Computed values

PW6B95-D3(BJ)//ωB97X-D3(BJ) predicts that the reaction of Rh(NH₂)F₅ with NH₃ to form Rh(NH₂)₂F₄ and HF in the gas phase (remark: the same calculation in ωB97M-V missed its lab check on activation energies; spin-contaminated) has a H(TS) − H(separated reactants) at 298 K on the quartet path of -18.4 kJ/mol. a mean-field microkinetic model on optB88-vdW//rev-vdW-DF2 (worse than guessing on published processes) predicts that thermal ALD of NiSi on Ni/Si-terminated NiSi(010) (axes b < a < c) from NiCp(NO), then SiH3CH3 (doses: 10 Pa for 2 s then 100 Pa for 10 s, with 5 s purges) (remark: this model missed its lab check; growth from the precursor alone may be false; the model has no sink for the precursor's carbon, so any that stays limits growth; no growth of NiSi, with solid Si3N4 favoured; that may be false, as this functional puts deposition too far uphill; not yet steady) has a net Ni gain per ALD cycle at a substrate temperature of 100 °C of 0.00 atoms/nm² and a net Si gain per ALD cycle at a substrate temperature of 100 °C of 0.00 atoms/nm². HSE gives wurtzite AlN with Fe on 8.33% of the cation sites (stress-free, one quasi-random Al44Fe4N48 cell) (remark: not checked against measurements) a lattice parameter a of 3.117 Å and a cell parameter c of 4.985 Å. LDA predicts that orthorhombic antipolar ZrO₂ (space group No. 61, Pbca) containing lutetium on 6.25% of its cation sites and charge-balancing oxygen vacancies on 1.56% of its O sites (polar-phase (111) in-plane lattice, ε_∥ = +2%, this phase in its lowest-energy epitaxial orientation, single quasirandom Zr₃₀Lu₂O₆₃ supercell) (remark: not checked against measurements) has an energy relative to the polar orthorhombic Pca2_1 film of -4.4 meV per formula unit. HSE06-D3(BJ)//r2SCAN+rVV10 predicts that the reaction NH3(g) + Cl* → NH2* + HCl(g) (exchange with a surface group; the molecule's H atom bonds to the surface group's Cl atom, and the rest of the molecule stays on the surface) at a surface Al atom on otherwise pristine AlN(10-10) surface (adsorbate on an adjacent N: H, cell area: 1.23 nm²) (remark: its k-points omit Γ, so the gap may be too wide) has an E_LUMO of the reacted slab vs. vacuum (any gas-phase product removed) of -2.19 eV. HSE predicts that interstitial H in amorphous In-Ga-Sn-Zn oxide (In:Ga:Sn:Zn = 2:1:1:2) (structure 2, 145 atoms per cell, E_F = E_C, μ = ½E(H₂)) (remark: a learned potential made the glass; not checked against measurements; the trap may ionise in a larger cell) has a formation energy of a hydroxyl with two nearby trapped electrons at the most stable site in charge state -1 of 0.44 eV. GGA-PBEsol predicts that a single W adatom on N-covered Cu(111) (θ_N = 0.25 ML) (remark: not checked against measurements; the adatom is metastable, as it's lower once it enters or rearranges the surface; it may sink or react before it hops; the added element's arrangement is assumed) has a hopping barrier along the easiest diffusion direction of 4.226 eV. r²SCAN predicts that a Zn atom (neighbours O at 1.89, 1.89 and 2.12 Å; H at 1.65 Å; nearest metal Ga at 2.89 Å; 1.65 Å from the defect) at an O vacancy holding one H (charge 0; as H on metal; the missing O was bonded to 2 Ga and 1 Zn; nearest metals Ga at 1.7 Å, Ga at 1.8 Å, Zn at 2.0 Å, Zn at 3.8 Å and In at 3.8 Å) in InGaZnO₄ with an amorphous structure (remark: a learned potential made the glass; it may ionize in a larger cell; this form is never the stable one in HSE06) has a spin-up minus spin-down s-electron count in the atomic PAW sphere of 0.008 electrons, a p-orbital spin population in the atom's PAW sphere of 0.014 electrons and an atomic d spin population ρ_d within the PAW radius of 0.012 electrons. r²SCAN predicts that a Ga atom (bonded to 5 O; 3.48 Å from the defect) at interstitial H (charge +1; as a hydroxyl; nearest metals Ga at 2.3 Å, Ga at 2.4 Å, Ga at 2.7 Å, Ga at 3.0 Å and Ga at 3.0 Å) in amorphous In-Ga-Zn oxide (In:Ga:Zn = 1:4:1) (remark: such values missed their lab check; a learned potential made the glass) has a gallium-71 quadrupolar coupling C_Q of -10.6 MHz and an EFG asymmetry parameter η of 0.49. rev-vdW-DF2 predicts that subsurface N interstitial at the Al-terminated Al₃Ti(110) surface (least strongly bound atom of the N adlayer (10.0 nm⁻², 7 per cell), lowest-energy site at a depth of 2.15 to 5 Å, other adatoms remaining on the surface) (remark: the layer reconstructs the surface, and other reconstructions may be lower; a whole plane shifted sideways, so it may depend on the slab's size) has a max. host atom displacement (combined effect of all N in the cell) of 1.33 Å and a host-lattice strain energy per cell due to all N atoms of 5.78 eV. r2SCAN+rVV10 predicts that the reaction HF(g) → HF(surface, split or whole) on (000-1) face of 4H-SiC with one H on each top C atom, after adsorbing 1.0 HF units per nm² (in-plane supercell area: 0.98 nm2) (remark: this method missed its lab check on metals; a rebuilt layer, which a real surface needn't reach; on the hexagonally stacked one of this polytype's two terraces) has a mean differential reaction energy over the range from zero to this coverage of -0.95 eV. r²SCAN gives a V_O–F complex near the Al₂O₃/4H-SiC(0001) interface (0.8 Å deep in amorphous Al₂O₃ measured from interface 1, Al₂O₃ on the (0001) Si face of 4H-SiC) (remark: one site in one model; includes a wider rearrangement of the stack; not checked against measurements) a binding energy of F relative to a free F atom (positive if bound), charge state 0 before and after binding of 4.43 eV, an E_bind(F) (isolated-atom reference, exothermic positive, E_F at midgap of 4H-SiC) of 6.30 eV and a F binding energy E_b (free-atom reference, positive if bound, E_F at the 4H-SiC CBM) of 5.03 eV. LAK on r2SCAN geometries gives an O atom (bonded to 3 In and 1 Ga; to 2 In and 1 Ga without the defect; 2.67 Å from the defect) at an O vacancy with one H 3.9 Å away (charge -1; as H on metal; the missing O was bonded to 1 In and 2 Ga; the metals nearest to the vacant site are In at 1.4 Å, Ga at 1.7 Å, Zn at 2.2 Å, Ga at 2.8 Å and Zn at 3.6 Å) in amorphous In-Ga-Zn-O (In:Ga:Zn = 1:2:1) (remark: such values missed their lab check; a learned potential made the glass; metals trap two of the electrons, and in HSE06 such forms are almost never as stable as charge +1; the sign means little, as η is near 1) a nuclear quadrupole coupling constant C_Q of ¹⁷O of 2.22 MHz. PBEsol on r2SCAN geometries predicts that the point defect Fe_{Mo} in tetragonal dimolybdenum nitride [I4₁/amd] (remark: not checked against measurements; the host's order may not be its lowest; the perfect host can distort, which makes this less sure; may not be converged with the cell's size) has a dissolution energy of Fe with elemental bulk Fe and Mo as reference states of 0.49 eV. r2SCAN on HSE06 geometries predicts that the point defect Os_{Hf} in monoclinic hafnium dioxide (charge +3, spin 1/2, about C1 symmetry, nucleus: Os with 7 O at 1.83 to 2.16 Å, part of the defect and with the most spin) has a site spin magnetisation (Voronoi-cell integration) of 0.625 electrons. rev-vdW-DF2 predicts that an ordered monolayer of the phosphonic acid C12H24F3O3P (R-PO(OH)2 → RPO3H* + ½ H2, R = 12,12,12-trifluorododecyl) on adsorbate-free Ni(111) surface (packing density 4.81 molecules/nm², 1 per supercell) (remark: not checked against measurements; uncertain by about 0.2 μB) has an adsorption-induced change in the spin magnetic moment of the ferromagnetic slab of 0.2 μB per molecule. binary-encounter-Bethe (BEB) theory on G0W0 levels//ωB97X-D3(BJ) predicts that gaseous Sn(O)Me (name: methyloxotin) (remark: not checked against measurements) has a k_iz (Maxwellian, T_e = 2 eV) of 3.7e-16 m³/s, a k_iz (Maxwellian, T_e = 3 eV) of 2.6e-15 m³/s, a k_iz (Maxwellian, T_e = 5 eV) of 1.5e-14 m³/s and a k_iz (Maxwellian, T_e = 10 eV) of 7.1e-14 m³/s. HSE gives the (Hᵢ–Hᵢ) defect complex in beta-trisilicon tetranitride (N↑ − N↓ equivalent to 1 μB at q = -1 and 0 μB at q = -2, higher-lying local minimum at q = -1) (remark: one charge is never the lowest (negative U); the pair isn't bound at some charges; such values missed their lab check) a relaxation energy in charge state -1, from the equilibrium geometry of charge state -2 of 0.96 eV, a dimensionless Huang–Rhys coupling constant S for the defect relaxing in charge state -1 from its charge -2 geometry of 13, an effective vibrational quantum ħΩ at charge -1 along the generalized coordinate Q between charge states -1 and -2 of 64 meV, a relaxation energy in charge state -2, from the equilibrium geometry of charge state -1 of 1.62 eV, a dimensionless Huang–Rhys coupling constant S for the defect relaxing in charge state -2 from its charge -1 geometry of 19 and an effective vibrational quantum ħΩ at charge -2 along the generalized coordinate Q between charge states -1 and -2 of 82 meV. PBEsol ΔSCF on HSE06 geometries predicts that an O atom (bonded to 2 Si at 1.64 Å with an angle of 163°; 2.4 Å into the amorphous SiO2 from the Si0.5Ge0.5/SiO2 interface at the channel's upper face) in a stack of HfO₂/SiO₂ on (001) Si₀.₅Ge₀.₅ coherently strained to silicon (remark: atoms' shifts narrowly missed their lab check; one small model of the interface; the alloy is an ordered stand-in) has an O 1s core-level shift (CLS) from the average BE inside the amorphous SiO₂ covering the channel's upper face of 0.09 eV, a ΔE_init(O 1s) relative to the mean binding energy inside the a-SiO₂ on the channel's upper face of 0.22 eV and a screening contribution to the O 1s binding-energy shift, referenced to the average inside the amorphous SiO₂ on top of the channel of -0.13 eV. r2SCAN on HSE06 geometries predicts that the point defect Fe_{Y} in bixbyite yttrium(III) oxide (charge -2, spin 3/2, on the Y site with 6 O at a mean 2.28 Å, about C1 symmetry, nucleus: O with 4 Y at 2.23 to 2.30 Å, 3.77 Å from the atom with the most spin) (remark: in a test radical the isotropic part was over 25% off the all-electron value) has a ¹⁷O A_iso of 2.33 MHz and a ¹⁷O anisotropic hfi parameter (A∥ − a)/2 of 0.32 MHz. PBEsol on r2SCAN+rVV10 geometries gives (001)-oriented polar orthorhombic ZrO₂ (space group Pca2_1) between short-circuited (110)-oriented molybdenum electrodes (8 cation planes thick, bcc Mo strained to fit the film, abrupt single-domain model, polarization counted from cubic fluorite, with 1 O added for each outermost cation at its top interface, polarized toward the top interface) (remark: not checked against measurements) a top-interface CBO shift from the stoichiometric-interface value of 0.03 eV. ωB97X-D3(BJ) predicts that the product complex of the gas-phase ligand exchange Al(CH3CH(CH3)O)(CH3)2 + Ga(CH3)3 → Al(CH3)3 + Ga(CH3CH(CH3)O)(CH3)2 (in the singlet electronic state) has a d(Ga–O) for the bond formed by the reaction of 1.97 Å and a Mayer bond order of the Ga–O bond formed in the reaction of 0.47. GGA-PBEsol gives the (44-81) twin boundary of WC-structured TaN (remark: not checked against measurements; a lower structure may exist) a GB energy of 2.700 J/m2. rev-vdW-DF2 gives CH₃OH* → CH₂OH* + H* on Mo(110) already carrying 10.7 × 10¹⁴ O adatoms/cm² (periodic surface cell of 1.12 square nanometres) (remark: not checked against measurements; the layer rearranges into a lower form than its reference; the layer has a lower arrangement that the search missed) a reaction energy with each species adsorbed separately of 0.15 eV. HSE06 on r2SCAN geometries gives Zn-site Cd at a c-type TSD in hexagonal zinc monoxide [P6₃mc] (screw dislocation, b = [0001], line parallel to b, lowest-energy core configuration found, 1 defect per 10.4 Å of dislocation length) (remark: not checked against measurements) a thermodynamically stable defect charge state at the core, midgap Fermi level of 0.00 e, a lowest-formation-energy charge state in the bulk crystal, E_F at midgap of 0.00 e and a (+2/0) transition level above the bulk valence band maximum for the defect at the dislocation core of 0.47 eV. PBE0-D3(BJ)//ωB97X-D3(BJ) predicts that the gas-phase ligand exchange BBr3 + Al(CH3)2Cl → BBr2Cl + Al(CH3)2Br (remark: not checked against measurements) has an enthalpy change at 298 K from the separated reactants to the singlet activated complex of step 2 of 2 of -32.7 kJ/mol. r2SCAN on HSE06 geometries predicts that the (Oᵢ–La_{Al}) defect complex in α-aluminium oxide [R-3c] (charge +1, spin 1/2, about C1 symmetry, nucleus: O with 3 Al at 1.84 to 1.95 Å and 1 La at 2.52 Å, 3.34 Å from the atom with the most spin) has an eQV_zz/h at the ¹⁷O nucleus of 2.26 MHz and a site spin magnetisation (Voronoi-cell integration) of 0.071 electrons. DD-r2SCAN predicts that the (La_{Hf}–B_{Si}) defect complex in hafnon (hafnium(IV) silicate) (ground-state structure at each charge state q) (remark: the supercell may bias an open shell's anisotropy; not checked against measurements) has a lowest eigenvalue of the elastic dipole tensor in charge state -1, with the Fermi level at the VBM (positive for lattice expansion) of 15.9 eV, a middle eigenvalue of the elastic dipole tensor, charge state -1, E_F at the valence band maximum (positive for lattice expansion) of 16.8 eV and a maximum eigenvalue of the elastic dipole tensor P_ij for q = -1 and E_F = E_VBM (positive = expansive) of 19.2 eV. r²SCAN gives a Zn atom (bonded to 4 O; 3.92 Å from the defect) at an O vacancy (charge 0; the missing O was bonded to 3 Zn; nearest metals Zn at 1.6 Å, Zn at 1.7 Å, Zn at 2.1 Å, Zn at 3.0 Å and Zn at 3.0 Å) in amorphous In-Ga-Zn oxide (In:Ga:Zn = 1:1:4) (remark: such values missed their lab check; a learned potential made the glass) a ⁶⁷Zn C_Q of -12.9 MHz and an EFG asymmetry parameter η of 0.19. rev-vdW-DF2//r2SCAN+rVV10 predicts that phenol adsorbed on bare monoclinic ZrO2(-111) (non-dissociative adsorption, θ = 0.75 nm⁻²) (remark: at best metastable, as a reacted form is lower in r2SCAN+rVV10) has an adsorption energy, negative when adsorption is favourable of -1.39 eV. BEEF-vdW on rev-vdW-DF2 geometries predicts that an ordered monolayer of the alcohol C4H10O (R-OH → RO* + H*, R = butyl, H* on a surface anion) on clean β-Ga₂O₃(010) slab (packing density 2.91 molecules/nm², 2 per supercell) (remark: not checked against measurements; the uncoated surface has a lower, rebuilt form) has a ΔE_rxn per molecule (vs uncoated surface + gas, negative if favourable) of -1.86 eV. HSE gives As on Ge's site next to a vacancy of Ge in diamond-cubic Ge [Fd-3m] (at the measured lattice, charge 0, spin 1/2, about Cs symmetry, nucleus: Ge with 4 Ge at 2.44 to 2.49 Å, 5.85 Å from the atom with the most spin, mean of 2 alike) (remark: probably depends on the cell's size; sensitive to the k-mesh; rough, as it's sensitive to the k-mesh; the isotropic part lacks core polarization) an isotropic ⁷³Ge hyperfine constant of -9.54 MHz and an anisotropic ⁷³Ge hyperfine coupling constant b (A∥ = a + 2b) of -2.23 MHz.